Calculated properties

crystal; symmetry; case; theory; remark; result
NdMoO4Br; P-1; interstitial H; r²SCAN with HSE06 band edges; -; "unpaired electrons (charge +1) 0.00; unpaired electrons (charge 0) 1; unpaired electrons (charge -1) 0.00"
SrMgSbF; P4/nmm; C on Sb's site; r²SCAN with HSE06 band edges; -; emission width at 300 K (hole capture at charge -1) 0.38 eV
Sb4(P2Se6)3; P21/c; N on Se's site, site 4e at 0.13 0.15 0.06; r²SCAN+rVV10 with HSE06 band edges; further charges may be stable; "unpaired electrons (charge 0) 1; unpaired electrons (charge -1) 0.00"
TiO2(B); C2/m; (010) surface, ending in TiO2 over TiO2; r2SCAN; -; outer atoms move out from slab middle (Ti) -0.09 Å
In1.8Sc0.2Ge2O7; C2/m; random-alloy phase; HSE06; -; "calculated band gap with spin-orbit coupling 4.02 eV; calculated gap bowing 1.08 eV"
ordered Cd0.75Zn0.25Te; P-43m; vanadium-on-Zn substitution; r²SCAN+rVV10 with HSE06 band edges; -; "transition level above valence band (+1/0) 0.85 eV; transition level below conduction band (+1/0) 0.87 eV"
Ta4Co5As5; I-4; Se-on-As substitution (Se_{As}), site 2c at 0 0.5 0.25, in the growth that favours it most; r²SCAN with HSE06 band edges; -; "formation energy with Fermi level at valence band top (charge +1) -0.52 eV; formation energy with Fermi level at valence band top (charge 0) 1.32 eV"
ZnIn2Se2Te2; I-4; random-alloy phase; r²SCAN+rVV10; -; "mean nearest neighbour distances (Zn–Se) 2.48 Å; mean nearest neighbour distances (Zn–Te) 2.64 Å; mean nearest neighbour distances (In–Se) 2.62 Å; mean nearest neighbour distances (In–Te) 2.79 Å"